compound & symmetry & case & functional & remark & result \\
\hline
CaBi2ZrO6 & R3, #146 & - & DFT-LDA & doubtful: it includes the strain energy of another functional's geometry & formation energy -2.54 eV/atom \\
Mg2InVO6 & R3, #146 & - & TM & - & volume 10.7 Å³/atom \\
Mn5Au7 & C2/m & - & r2SCAN meta-GGA & - & density 13.72 g/cm³; mean distance to the nearest neighbour 2.764 Å; lattice constant a 8.848 Å; lattice constant b 4.055 Å; lattice constant c 11.54 Å; β of the conventional cell 104.8 ° \\
VPt3Se6Te2 & P3m1, #156 & +1% [11-20] uniaxial strain & PBEsol+DMFT & - & largest lasting moment of a d shell in the paramagnet 2.078 μB; largest instantaneous moment of a d shell 2.496 μB \\